DFT results

Q: What does r2SCAN meta-GGA give for IrNb (Cmmm) (remark: without LO-TO splitting)?
A: The ω_max(Γ) is 215 cm^-1.

Q: What does PET-OMAD-S (machine-learned potential) give for BGaP2 (P-4m2)?
A: The lowest optical phonon frequency at Γ (imaginary shown as negative) is 157.9 cm^-1, the orientation-averaged phonon thermal conductivity at room temperature is 80.55 W m-1 K-1, the lattice contribution to the thermal conductivity normal to the c axis at room temperature is 91.91 W m-1 K-1, the lattice thermal conductivity parallel to c (300 K) is 57.83 W m-1 K-1 and the mean phonon thermal conductivity κph at room temperature, excluding phonon-isotope scattering is 88.22 W m-1 K-1.

Q: What does HSE06 hybrid DFT give for BaHfP2O8 (P-3m1) (-1.5% biaxial strain in the (0001) plane)?
A: The calculated bandgap energy is 6.32 eV.

Task: estimate the r2SCAN meta-GGA result for rock-salt ZnO (Fm-3m) (-1% uniaxial strain along [111]).
Answer: lowest optical phonon frequency at Γ (imaginary shown as negative) 242.6 cm^-1, orientationally averaged electronic relative permittivity εr,∞ 4.756, isotropically averaged refractive index n(λ → ∞) 2.181 and birefringence Δn (ne − no) -0.010
Experimentally, unstrained ZnO (P63mc) has an electronic permittivity of 3.72. Experimentally, unstrained ZnO (wurtzite, P63mc) has a refractive index of 2.008 (one of two listed values). Experimentally, unstrained ZnO (zincite, P63mc) has a size of the birefringence of 0.016 (at 589 nm, uniaxial positive).

Task: estimate the DFT (PBEsol) result for BiO4Y (C2/c) (remark: doubtful).
Answer: static dielectric constant ε0 20.5

Task: estimate the HSE06 hybrid DFT result for Ag2RhTi (I4/mmm).
Answer: volume per atom 15.6 A^3/atom

Task: estimate the HSE06 hybrid DFT result for Cs2K3NaH4Cl2 (C2) (remark: doubtful).
Answer: hole conductivity effective mass (directional harmonic mean) 2.258 m0

Q: What does HSE06 hybrid DFT give for Ge4Si (I4/mmm)?
A: The formation enthalpy is 0.46 eV atom⁻¹.

Task: estimate the CAM-B3LYP result for Al3As5In2 (I-4m2) (pressure: 1 GPa).
Answer: calculated bandgap energy 4.20 eV

Q: What does PET-OMat-S (machine-learned potential) give for Eu3MgSe2Te2 (R3m)?
A: The elastic constant C44 is 29.58 GPa, the Poisson's ratio νH in the Hill approximation is 0.266, the vL (polycrystal) is 3.387 km s⁻¹, the S-wave velocity of the polycrystalline material is 1.912 km s⁻¹ and the elastic Debye temperature θD is 204.1 K.

Task: estimate the HSE06 hybrid DFT result for BrCd2ClCs2F4 (I4mm).
Answer: calculated bandgap energy 4.47 eV

Task: estimate the SevenNet-l3i5 (machine-learned potential) result for Al2MoPt (P4/mmm) (in the unit cell of MoCuAl2).
Answer: lowest optical phonon frequency at Γ (imaginary shown as negative) 108.2 cm^-1

Task: estimate the PET-OMat-S (machine-learned potential) result for BiInSr (P3m1).
Answer: formation enthalpy -0.49 eV atom⁻¹

Task: estimate the DFT (PBEsol) result for Bi2SO6 (Ccce).
Answer: Hill-averaged shear modulus GH 43.53 GPa, Young's modulus (Voigt–Reuss–Hill average) 116.0 GPa, Poisson's ratio νH in the Hill approximation 0.332, vL (polycrystal) 4.760 km s⁻¹ and S-wave velocity of the polycrystalline material 2.389 km s⁻¹

Q: What does revTPSS give for YCo3B2 (P6/mmm) (on the lattice of ScCo3B2)?
A: The density of electronic states g(E) within roughly 0.2 eV on either side of the Fermi level is 0.534 states/eV per atom and the maximum local spin moment is 0.000 Bohr magnetons.

Task: estimate the r²SCAN+SOC result for MoPt2W (I4/mmm) (remark: doubtful: it includes the strain energy of another functional's geometry).
Answer: formation enthalpy -0.20 eV atom⁻¹

Task: estimate the r2SCAN meta-GGA result for Au3Ba2Ga (Pmm2).
Answer: lattice parameter a 4.366 Å, lattice constant b 4.733 Å, c 8.182 Å, crystal density 9.185 g cm⁻³ and ⟨dNN⟩ 2.916 Å

Q: What does DSH give for Al2BrIS2 (Cm)?
A: The calculated minimum direct energy gap is 4.035 eV.

Task: estimate the DFT-LDA result for Hg6STe5 (C222) (remark: doubtful: it includes the strain energy of another functional's geometry).
Answer: formation enthalpy -0.13 eV atom⁻¹

Q: What does OFR2 give for NNiSiSr (P4/nmm) (remark: doubtful: it includes the strain energy of another functional's geometry)?
A: The formation enthalpy is -0.90 eV atom⁻¹.

Q: What does r2SCAN meta-GGA give for Co4Ni (Immm)?
A: The volume per atom is 10.7 A^3/atom.

Q: What does HSE06 hybrid DFT give for Pb7ZnTe8 (Pmmm)?
A: The crystal density is 7.911 g cm⁻³, the ⟨dNN⟩ is 3.158 Å, the lattice parameter a is 4.505 Å, the lattice constant b is 6.487 Å, the c is 18.22 Å and the mean distance between the zinc site and the 6 closest atoms is 3.053 Å.

Task: estimate the PET-OMat-S (machine-learned potential) result for Cl4CuNa3 (I-42m).
Answer: lowest optical phonon frequency at Γ (imaginary shown as negative) 47.06 cm^-1

Q: What does optB86b-vdW give for BaSb2Te4 (R-3m)?
A: The calculated minimum direct energy gap is 0.255 eV.